DFT results

We ran r2SCAN on In2AlGaSe6 [P1] and found that its CBM effective mass is 0.19 m_e.
When Ba2IrPdO6 [Fm-3m] is calculated with PBEsol (remark: not the ground state), the magnetic moment is 0.33 μB per atom.
When Ge3Se5O [P1] is calculated with HSE06, the maximum zone-centre vibrational frequency of the computational cell is 786.4 cm^-1 and the ΔE<sub>mix</sub> vs. P3121 GeO<sub>2</sub> and P3121 GeSe<sub>2</sub> is 52.70 meV/atom.
We ran PBEsol+D4 on cubic Cs<sub>3</sub>SeO<sub>4</sub>F [P-43m] and found that its Hill shear modulus is 11.19 GPa, its Hill Young's modulus E<sub>H</sub> is 29.46 GPa, its single-crystal elastic constant C11 is 39.34 GPa, its single-crystal elastic constant C12 is 20.35 GPa and its single-crystal elastic constant C44 is 12.50 GPa.
We ran PBEsol on orthorhombic Hf<sub>2</sub>WTiSi<sub>4</sub> [Pmm2] and found that its B<sub>0</sub> is 155 GPa.
When trigonal SrMg<sub>2</sub>P<sub>2</sub>O<sub>8</sub> [P-3] is calculated with mBEEF, the formation energy from the elements is -3.07 eV/atom.
When monoclinic SrLi<sub>2</sub>GeS<sub>2</sub>Se<sub>2</sub> [C2] is calculated with r2SCAN, the formation energy from the elements is -1.38 eV/atom.
We ran LDA on Sr2AsCl [R-3m] (+1% biaxial strain in the (0001) plane) (remark: doubtful) and found that its mean electronic dielectric constant ε<sub>∞</sub> is 6.501 and its mean long-wavelength refractive index is 2.550.
When cubic CaF<sub>2</sub> is calculated with HSE06, the calculated smallest valence-to-conduction band gap at the same k-point is 9.717 eV. Measurements on CaF2 (Fm-3m) find a smallest direct gap of 11.7 eV (fluorite, single crystal, Γ15-Γ1 interband transition, above exciton peak, reflection spectra).
When NaK3TiS4 [P-43m] (on the lattice of NaAg3TiS4) is calculated with r2SCAN (remark: without LO-TO splitting), the highest-frequency Γ mode without LO–TO splitting is 472 cm^-1.
We ran MN15 on gamma-Ge3N4 [Fd-3m] (+1.5% uniaxial strain along [111]) and found that its calculated smallest valence-to-conduction band gap at the same k-point is 5.148 eV.
When BaMg2O3 [Immm] (at 4 GPa) is calculated with PBEsol, the calculated VBM–CBM gap is 3.11 eV.
When monoclinic ordered SrLuCuSe<sub>1.5</sub>S<sub>1.5</sub> [Cm] is calculated with r2SCAN, the static dielectric constant ε<sub>0</sub> is 14.6.
We ran LDA on rhombohedral ordered In<sub>0.6</sub>Ga<sub>0.4</sub>P<sub>0.8</sub>Sb<sub>0.2</sub> [R3m] and found that its average volume per atom is 24.6 Å3/atom.
When cubic BaSrAlTaO<sub>6</sub> [F-43m] is calculated with vdW-DF-C09, the average volume per atom is 12.3 Å3/atom.
When monoclinic HfGe<sub>3</sub>O<sub>8</sub> [C2/m] is calculated with r2SCAN, the average volume per atom is 10.1 Å3/atom.